DFT results

Compound & Symmetry & System & Functional & Magnetic moment [Bohr magnetons per atom] \\
\hline
MnRh & #221 & ferromagnetic alignment & LDA & 2.01 \\